DFT results

Formula	Symmetry	Functional	Remark	Energy relative to the composition-weighted average of Tl2ZnI4 and Tl2ZnCl4 in their P21 forms [meV atom⁻¹]
Tl2ZnI2Cl2	P21	PBE0	doubtful: it includes the strain energy of another functional's geometry	4.685
Tl2ZnICl3	P21	PBE0	doubtful: it includes the strain energy of another functional's geometry	11.66